DFT results

1. monoclinic WIrO4 [P2_1/c]: PBEsol (remark: doubtful: it includes the strain energy of another functional's geometry) E_form -1.41 eV/atom